Simulation summary

Within rev-vdW-DF2//r²SCAN+rVV10, the etch step (*O)2SiF2 + HF(g) + H2O(g) → (*O)SiF3 + *OH + H2O(g) (HF breaking the Si-O back bond, with H2O as the proton's relay; once the site has reacted with 1 HF) on (101) α-cristobalite SiO$_2$ bearing 4.9 NH$_2$ groups per nm² (in-plane cell area of 1.63 nm²) (remark: not checked against measurements; the surface is metastable, as it has a lower form) is found to have a total adsorption energy of the two co-adsorbed reactants (negative for exothermic adsorption) of -1.27 eV, a ΣE(isolated products) − ΣE(isolated reactants) of -0.19 eV, a reaction energy E$_{rxn}$ (separated reactants to separated products, best of the sites sampled) of -0.44 eV and an energy of the adsorbed products relative to the separated reactants of -0.79 eV.